Simulation summary

Crystal  Symmetry  System  Functional  Remark  Result
Ti5C4N  Immm  -  optB86b-vdW  -  DOS within ~0.4 eV of EF 0.214 states/eV per atom
Fe3PtNi2  -  (110)-oriented film, about 7 Å thick (on the ordered crystal's own axes), with W for the outermost Fe  HISS  doubtful  vacuum work function 4.78 eV
LaNiCuSi2  I-4m2  (100) surface, 4.1 Å film  DFT (PBEsol)  doubtful  DOS within ~0.2 eV of EF 0.681 states/eV per atom
Pd13Si2  P-1  (100)-oriented surface, 9.7 Å film  WC  -  DOS within ~0.2 eV of EF 0.889 states/eV per atom
VPd2Ag  Cmmm  -  LDA (VWN)  -  DOS within ~0.4 eV of EF 0.891 states/eV per atom
Ni4Cu3Zn  I4/mmm  (100)-oriented surface, 9.9 Å film  DFT (r2SCAN)  -  average nearest-neighbor distance 2.399 Å; film thickness t from the outermost nuclear positions 8.182 Å; min. internuclear distance 2.365 Å
NiBi2O6  P42/mnm  -  DFT (r2SCAN)  doubtful  formation energy -0.97 eV atom⁻¹
SrSn2Te3  Pmc21  (110) surface, 4.0 Å film  DFT (r2SCAN)  -  E_surf 0.22 J m-2
Au3O4  P21/c  -  DFT (r2SCAN)  -  volume 14.0 Å3/atom
Er2Zr2O7  C2/m  -  DD-RSH-CAM  -  net spin moment 0.55 μ_B/atom
Ag4CuIn  P3m1  -  MACE-MPA-0 (machine-learned potential)  -  lowest optical phonon frequency at Γ (imaginary shown as negative) 34.89 cm⁻¹
TiPtNiZn  I-4m2  neutral platinum vacancy defect, 32-atom cell  AM05  doubtful: the average over energy may be far from the value at the Fermi level itself, and can even change the other way  DOS within ~0.4 eV of EF 0.607 states/eV per atom
Cu14ZnIn  P4/mmm  -  r²SCAN+rVV10  -  DOS within ~0.4 eV of EF 0.285 states/eV per atom
YPo  Fm-3m  bismuth-for-polonium substitution, 12.5% Bi  DFT (r2SCAN)  -  unit-cell parameter a 6.340 Å; avg. dopant–NN distance (6 neighbors) 3.059 Å; ΔV_atom/V_atom 0.165 %
Zr2WMo3  R-3m  neutral zirconium vacancy defect, 24-atom cell, from the pure elements  DFT (r2SCAN)  -  ΔEf 5.97 eV
Y2Cu2GeSn  P3m1  (11-20)-oriented surface, 6.5 Å film  HISS  doubtful: it includes the strain energy of another functional's geometry  E_surf 1.49 J m-2
In4S3Se3  C2  -  PET-MAD-S 1.6 (machine-learned potential)  -  lowest optical phonon frequency at Γ (imaginary shown as negative) 50.92 cm⁻¹
LaRhSn3  I4mm  (100)-oriented surface, 7.1 Å film  hybrid DFT (HSE06)  -  calculated band gap 0.00 eV
L12 VRh3  -  -  DFT (LDA)  -  DOS within ~0.2 eV of EF 0.615 states/eV per atom; Fermi-surface average of vF 4.788 10⁵ m/s
CrAl8  I4/mmm  neutral hydrogen interstitial, 27-atom cell, Cr-rich  WC  doubtful: it includes the strain energy of another functional's geometry  ΔEf 0.69 eV
hafnon (hafnium(IV) silicate)  -  gold-for-hafnium substitution, 1 in 8  DFT (LDA)  doubtful: it includes the strain energy of another functional's geometry  energy of substitution 14.53 eV
Zr2AuGe2  P4/mbm  -  DFT (r2SCAN)  -  formation energy -0.67 eV atom⁻¹
Tl2HgBr4  C2/m  (001)-oriented surface, 7.4 Å film  DFT (PBEsol)  -  E_surf 0.06 J m-2
Ti2Al3  I4/mmm  (100)-oriented surface, 5.6 Å film  DFT (PBEsol)  -  E_surf 1.60 J m-2